Simulation summary

| Crystal | System | Functional | Remark | Result |
|---|---|---|---|---|
| amorphous In-Ga-Zn oxide (In:Ga:Zn = 3:1:2) | O atom (neighbours Zn at 1.88 Å (which has 4 O), Zn at 1.91 Å (4 O), In at 2.14 Å (6 O)), defect-free, quenched sample 2 | HSE06 ΔSCF on r2SCAN geometries | not checked against measurements; a learned potential made the glass | O 1s binding energy relative to the average for oxygen in the defect-free film -0.24 eV |
| amorphous phase of In-Ga-Zn-O with 1:3:6 cation stoichiometry | O atom (neighbours Zn at 1.91 Å (which has 3 O), Ga at 1.93 Å (4 O), Zn at 1.99 Å (4 O), Zn at 2.17 Å (4 O); 2.67 Å from the defect) at an O vacancy (charge 0; the missing O was bonded to 1 Ga and 3 Zn; nearest metals Zn at 1.5 Å, Ga at 1.5 Å, Zn at 2.0 Å, Zn at 2.3 Å and Zn at 3.4 Å) | LAK ΔSCF on r2SCAN geometries | not checked against measurements; a learned potential made the glass | O 1s binding energy relative to the average for oxygen in the defect-free film 0.08 eV |
| m-HfO2(010) with TiN(001) top and bottom electrodes and 7.5 additional O atoms per nm² | O atom (bonded to 1 Ti at 1.93 Å and 2 Hf at 2.04 to 2.08 Å; 2.1 Å into the monoclinic HfO2(010) from the electrode's outer plane) in a stack | r2SCAN ΔSCF | atoms' shifts narrowly missed their lab check; one small model of the interface; the shift's zero is unsure by a few tenths of an eV | O 1s binding energy shift relative to the average in monoclinic HfO2(010) at 3 to 5.5 Å from the metal -0.69 eV |
| reduced-density amorphous InGaZnO4 (ρ = 4.75 g cm⁻³) | O atom (neighbours Ga at 1.91 Å (which has 4 O), In at 1.99 Å (4 O), In at 2.04 Å (5 O); 2.8 Å from the defect) at an O vacancy holding one H (charge +1; as H on metal; the missing O was bonded to 2 In and 1 Ga; nearest metals Ga at 1.8 Å, In at 2.3 Å, In at 2.7 Å, Zn at 3.2 Å and In at 3.5 Å) | LAK ΔSCF on r2SCAN geometries | not checked against measurements; a learned potential made the glass; without the cell's charged background, about 0.2 eV higher per unit of positive charge | O 1s binding energy relative to the average for oxygen in the defect-free film 0.34 eV |
| MIM capacitor with TiN(001) electrodes, amorphous HfO2 and amorphous SiO2 dielectrics and 1.7 added O per nm² | O atom (bonded to 1 Al at 1.86 Å and 2 Hf at 2.07 to 2.09 Å; bonded to the added Al; 1.9 Å into the amorphous HfO2 from the electrode's outer plane) at Al on Ti's site (in the electrode's outer plane against the amorphous HfO2) in a stack | LAK ΔSCF on r2SCAN geometries | atoms' shifts narrowly missed their lab check; one small model of the interface; the shift's zero is unsure by a few tenths of an eV | shift in the oxygen 1s core-electron binding energy from its mean between 3 and 5.5 Å from the metal in defect-free amorphous HfO2 -0.60 eV |
| amorphous phase of In-Ga-Zn-O with 2:2:1 cation stoichiometry | O atom (of a hydroxyl; neighbours Zn at 2.05 Å (which has 4 O), In at 2.21 Å (5 O), Zn at 2.21 Å (5 O); H at 0.986 Å; 0.99 Å from the defect) at interstitial H (charge -1; as a hydroxyl; nearest metals Zn at 2.5 Å, In at 2.7 Å, In at 2.8 Å, Ga at 2.9 Å and Zn at 2.9 Å) | HSE06 ΔSCF on r2SCAN geometries | a learned potential made the glass; it may ionize in a larger cell; metals trap two of the electrons, and in HSE06 such forms are almost never as stable as charge +1; includes a lasting rearrangement of the glass; without the cell's charged background, about 0.2 eV higher per unit of positive charge | O 1s binding energy relative to the average for oxygen in the defect-free film 1.34 eV |
| amorphous Al2O3 film on amorphous InGaZnO4 | O atom (bonded to 1 H at 0.99 Å, 2 Zn at 2.03 to 2.06 Å and 1 In at 2.23 Å; bonded to the added H; 3.0 Å into the amorphous InGaZnO4 from the interface) at interstitial H (charge +1; 2.2 Å into the amorphous InGaZnO4 from the interface) in a stack | PBEsol ΔSCF on HSE06 geometries | atoms' shifts narrowly missed their lab check; one small model of the interface; includes a wider rearrangement of the stack | O 1s chemical shift relative to the same atom in the absence of the defect 1.31 eV; initial-state part of the defect-induced O 1s BE shift (same atom, with vs. without the defect) 0.68 eV; final-state contribution to the O 1s core-level shift relative to the same atom without the defect 0.63 eV |
| rutile SnO2 | vacancy–In complex (V_{O}–In_{Sn}), charge +1, atom: O with 2 Sn at 1.99 to 2.12 Å and 1 In at 2.09 Å, 2.1 Å from the defect | PBEsol ΔSCF on r2SCAN geometries | such values missed their lab check | O 1s XPS chemical shift relative to the defect-free host 0.50 eV |
| amorphous phase of In-Ga-Zn-O with 3:2:1 cation stoichiometry | O atom (neighbours Ga at 1.83 Å (which has 4 O), Zn at 2.06 Å (4 O), In at 2.14 Å (5 O), Zn at 2.16 Å (5 O); 2.58 Å from the defect) at an O vacancy (charge +2; the missing O was bonded to 2 In and 1 Ga; nearest metals In at 2.2 Å, Ga at 2.3 Å, In at 2.6 Å, In at 3.0 Å and Ga at 3.4 Å) | HSE06 ΔSCF on r2SCAN geometries | not checked against measurements; a learned potential made the glass; without the cell's charged background, about 0.2 eV higher per unit of positive charge | O 1s binding energy relative to the average for oxygen in the defect-free film 0.60 eV |
| zincite (ZnO) | vacancy–Na complex (V_{O}–Na_{Zn}), charge -1, atom: O with 3 Zn at 1.92 to 1.93 Å and 1 Na at 2.17 Å, 2.2 Å from the defect | PBEsol ΔSCF on r2SCAN geometries | such values missed their lab check | O 1s XPS chemical shift relative to the defect-free host -1.06 eV |
| hydroxylated α-cristobalite SiO2(101) (single silanols, 4.9 OH/nm²) | O atom (in a molecule with no bond to the surface; bonded to C and Si; accepting an H bond from O; one of 4 alike) of intact adsorbed Si(OEt)4, surface concentration Γ = 0.61 nm⁻² | HSE06 ΔSCF on r2SCAN+rVV10 geometries | not checked against measurements | binding-energy shift ΔE_b of the O 1s photoelectron line from that of O bound to C and Si in gaseous tetraethyl orthosilicate (TEOS) 0.74 eV |
| alpha-Al2O3 | S at the O position (S_{O}), charge 0, atom: O with 4 Al at 1.83 to 2.09 Å, 2.7 Å from the defect | r2SCAN ΔSCF | such values missed their lab check | O 1s XPS chemical shift relative to the defect-free host -0.35 eV; initial-state O 1s binding-energy shift with respect to the pristine crystal -0.19 eV; final-state relaxation contribution to the O 1s BE shift from the perfect-lattice value -0.16 eV |
| amorphous SiO2 film on amorphous InGaZnO4 | O atom (bonded to 2 Ga at 1.82 to 1.92 Å and 1 In at 2.18 Å; 5.1 Å into the amorphous InGaZnO4 from the interface) in a stack | HSE06 ΔSCF | atoms' shifts narrowly missed their lab check; one small model of the interface | O 1s BE shift (reference: mean peak position inside the amorphous InGaZnO4 film) -0.16 eV |
| amorphous Ga-Zn oxide (Ga:Zn = 2:1) | O atom (neighbours Ga at 1.90 Å (which has 4 O), Ga at 1.92 Å (4 O), Zn at 2.02 Å (4 O), Zn at 2.23 Å (5 O); 2.69 Å from the defect) at an O vacancy holding one H (charge +1; as H on metal; the missing O was bonded to 2 Ga and 1 Zn; nearest metals Ga at 1.8 Å, Zn at 2.2 Å, Ga at 2.8 Å, Ga at 3.1 Å and Ga at 3.3 Å) | HSE06 ΔSCF on r2SCAN geometries | not checked against measurements; a learned potential made the glass; without the cell's charged background, about 0.2 eV higher per unit of positive charge | O 1s binding energy relative to the average for oxygen in the defect-free film 0.79 eV |
| Si(110) with an overlayer of SiO2 | O atom (bonded to 2 Si at 1.64 to 1.66 Å with an angle of 130°; 2.5 Å from the defect's centre; 0.9 Å into the amorphous SiO2 from the interface) at interstitial H (charge +1; 1.2 Å into the Si from the interface) in a stack | PBEsol ΔSCF on HSE06 geometries | atoms' shifts narrowly missed their lab check; one small model of the interface; includes a wider rearrangement of the stack | O 1s binding energy shift relative to the average inside the defect-free amorphous SiO2 -0.18 eV; O 1s core-level shift in the initial-state approximation, relative to the average for atoms inside the amorphous SiO2 in the absence of the defect 0.91 eV; total minus initial-state O 1s BE shift, both measured from the mean line inside the amorphous SiO2 with the defect absent -1.09 eV |
| In-Zn-O in the amorphous phase (In:Zn at. ratio 1:1) | O atom (neighbours Zn at 2.05 Å (which has 4 O), In at 2.13 Å (5 O), In at 2.13 Å (5 O), In at 2.14 Å (6 O); 2.67 Å from the defect) at an O vacancy (charge 0; the missing O was bonded to 3 In and 1 Zn; nearest metals Zn at 1.9 Å, In at 2.1 Å, In at 2.2 Å, In at 2.7 Å and Zn at 3.3 Å) | HSE06 ΔSCF on r2SCAN geometries | not checked against measurements; a learned potential made the glass; the structure isn't a minimum in HSE06; it may ionize in a larger cell | O 1s binding energy relative to the average for oxygen in the defect-free film -0.06 eV |
| amorphous phase of In-Ga-Zn-O with 1:1:2 cation stoichiometry | O atom (neighbours Ga at 1.92 Å (which has 6 O), In at 2.01 Å (5 O), In at 2.28 Å (6 O); 2.87 Å from the defect) at an O vacancy holding one H (charge +1; as H on metal; the missing O was bonded to 1 In, 1 Ga and 2 Zn; nearest metals Zn at 1.9 Å, Zn at 1.9 Å, In at 2.3 Å, Ga at 2.9 Å and Ga at 3.6 Å) | LAK ΔSCF on r2SCAN geometries | not checked against measurements; a learned potential made the glass; without the cell's charged background, about 0.2 eV higher per unit of positive charge | O 1s binding energy relative to the average for oxygen in the defect-free film -0.94 eV |
| amorphous Ga-Zn oxide (Ga:Zn = 1:2) | O atom (neighbours Ga at 1.81 Å (which has 4 O), Zn at 1.92 Å (4 O), Zn at 1.94 Å (4 O)), defect-free, quenched sample 1 | LAK ΔSCF on r2SCAN geometries | not checked against measurements; a learned potential made the glass | O 1s binding energy relative to the average for oxygen in the defect-free film -0.79 eV |
| Ru(0001) surface with a 1/4 ML p(2×2) oxygen adlayer in hcp hollow sites | O atom (in O2Ru; bonded to Ru, and to Ru of the surface) of reacted RuO4 (split into O2Ru (on Ru) and 2 × O (on Ru)), surface concentration Γ = 0.99 nm⁻² | PBEsol ΔSCF on r2SCAN+rVV10 geometries | not checked against measurements; other products may be lower | ΔE_B(O 1s) relative to Ru-bonded O in RuO4 gas with the surface's pre-adsorption work function added -4.02 eV |
| Al2O3 on (0001)-oriented Al0.25Ga0.75N | O atom (bonded to 3 Al at 1.70 to 2.01 Å; 2.6 Å from the defect's centre; 2.9 Å into the amorphous Al2O3 from the interface at the N face (000-1) of Al0.25Ga0.75N) at an O vacancy (charge 0; 1.1 Å into the amorphous Al2O3 from the interface at the N face (000-1) of Al0.25Ga0.75N) in a stack | PBEsol ΔSCF on HSE06 geometries | atoms' shifts narrowly missed their lab check; one small model of the interface; the glass has partly ordered; atoms move off their sites | O 1s chemical shift relative to the same atom in the absence of the defect -0.32 eV; initial-state part of the defect-induced O 1s BE shift (same atom, with vs. without the defect) -0.24 eV; final-state contribution to the O 1s core-level shift relative to the same atom without the defect -0.08 eV |
| a-Al2O3/SnO(001) | O atom (bonded to 3 Al at 1.74 to 1.99 Å; 4.6 Å into the amorphous Al2O3 from the interface) in a stack | r2SCAN ΔSCF on HSE06+D3(BJ) geometries | atoms' shifts narrowly missed their lab check; one small model of the interface; includes this model's interface dipole | oxygen 1s binding energy minus its average over the interior of the SnO 1.44 eV |
| amorphous phase of In-Ga-Zn-O with 1:1:4 cation stoichiometry | O atom (neighbours Ga at 1.85 Å (which has 4 O), Zn at 1.90 Å (4 O), Zn at 1.97 Å (4 O)), quenched structure 2, no defects | HSE06 ΔSCF on r2SCAN geometries | not checked against measurements; a learned potential made the glass | O 1s binding energy relative to the average for oxygen in the defect-free film 0.33 eV |
| amorphous In-Ga-Zn oxide (In:Ga:Zn = 4:2:3) | O atom (neighbours Zn at 1.92 Å (which has 3 O), Ga at 2.10 Å (5 O), In at 2.10 Å (5 O), In at 2.58 Å (6 O); 3.3 Å from the defect) at an O vacancy (charge 0; the missing O was bonded to 1 In, 1 Ga and 1 Zn; nearest metals Ga at 1.5 Å, In at 1.7 Å, Zn at 2.3 Å, In at 3.2 Å and Zn at 3.4 Å) | r2SCAN ΔSCF | not checked against measurements; a learned potential made the glass | O 1s binding energy relative to the average for oxygen in the defect-free film -0.08 eV |
| hydroxylated anatase TiO2(001), with 4.7 terminal OH per nm² | O atom (in C9H21O6Ti; bonded to 2 O) of the adsorbed product of the step O-Ti(OiPr)3* + O3 → O-Ti(OiPr)2(OCMe2-OOOH)* (earlier: Ti(OiPr)4 binds at O-H and loses OiPr as iPrOH), coverage 0.78 per nm² | r2SCAN ΔSCF on r2SCAN+rVV10 geometries | not checked against measurements; the real surface's full reconstruction is left out; the product may have lower forms; less sure, as electrons probably drifted into a level that the hole pulls down | core-level O 1s binding-energy shift (relative to O bonded to 2 O in gaseous O3) -7.51 eV; final-state (screening) part of the O 1s shift (relative to O bonded to 2 O in gaseous O3) -2.78 eV |